DFT results

Formula; Symmetry; Method; Result
NaCo3CrS5; R-3m; r2SCAN; enthalpy of formation -0.8 eV per atom
Cu2NiSiO5; C2/m; r2SCAN+U; volume 11 Å³/atom
Ni2FeO4; C2/m; r2SCAN+U; enthalpy of formation -1.2 eV per atom
Cs6AuSbTe; Imm2; HSE06; calculated minimum direct band gap 1.01 eV
dilithium telluride; P4/nmm; PBE; magnetization M 0.0 μB/atom
MgNi11H6; P31m; PBE; magnetization M 0.0 μB/atom
KNaHf2O5; Cmcm; r2SCANh; "calculated minimum direct band gap 6.03 eV; calculated electronic band gap E_g with SOC included 5.90 eV; calculated density 6.78 g/cm³; energy relative to competing phases 27 meV/atom"
Eu4As2O; I4/mmm; r2SCAN+rVV10; "calculated density 7.32 g/cm³; energy relative to competing phases 3 meV/atom; cohesive energy 4.55 eV per atom; DOS at the Fermi level 0.09 per eV per atom"